Simulation summary

According to PET-OMat-S (machine-learned potential), WSi2C3 (space group Imm2, orthorhombic) (+0.75% [001] uniaxial strain) has a volume of 11.4 Å³/atom.
According to PET-OMAD-S (machine-learned potential), NiCu2Pt (space group P4/mmm, tetragonal) has a C44 of 93.67 GPa, a Poisson's ratio (Voigt–Reuss–Hill average) of 0.345, a longitudinal acoustic velocity (polycrystalline average) of 4.633 km/s, a polycrystalline shear wave velocity of 2.253 km/s and a θD from the mean sound velocity of 328.7 K.
At the mBEEF level, Gd6TeO12 (space group R-3, rhombohedral) (remark: doubtful: it includes the strain energy of another functional's geometry) shows an E_form of -3.32 eV/atom.
According to HISS, WMnAl (space group I4mm, tetragonal) has a lowest ω_opt(Γ) (< 0 if imaginary) of 236.7 cm⁻¹.